According to TM, NbCo3Si2 (space group P4/mmm) has a total magnetic moment per atom of 0.19 Bohr magnetons per atom.

At the MACE-MPA-0 (machine-learned potential) level, hexagonal LiYbSi (space group P$\bar{6}$m2, no. 187) shows a stiffness matrix element C44 of 21.03 GPa, a ν$_H$ of 0.202, a polycrystalline longitudinal sound velocity of 3.432 km s⁻¹, a transverse elastic wave velocity in the polycrystal of 2.097 km s⁻¹ and a Debye temperature (elastic) of 251.9 K.

According to MACE-MPA-0 (machine-learned potential), triclinic Ta$_3$WAs$_4$ (space group P$\bar{1}$, no. 2) has a cell volume per atom of 17.2 Å3/atom.

According to r²SCAN, rhombohedral Zr$_2$Ti$_3$Cr (space group R$\bar{3}$m, no. 166) has a theoretical band-gap energy of 0.00 eV.

According to GGA-PBEsol, HgZn3S4 (space group P3m1) (-1% biaxial strain in the (0001) plane) (remark: doubtful) has a static ε$_r$ of 11.2.

According to vdW-DF-cx, tetragonal KLiSeO$_4$ (space group I$\bar{4}$m2, no. 119) (remark: doubtful: it includes the strain energy of another functional's geometry) has an energy relative to the ordered F$\bar{4}$3m structure of 511.9 meV per atom.

At the r²SCAN level, orthorhombic Co$_2$Ni$_3$Cu$_2$Al$_7$ (space group Amm2, no. 38) (under biaxial strain of -1% in the (010) plane) shows a theoretical band-gap energy of 0.00 eV.

At the MS2 level, monoclinic PtVMoTe$_6$ (space group Cm, no. 8) (remark: doubtful: it includes the strain energy of another functional's geometry) shows a ΔH$_f$ of -0.36 eV/atom.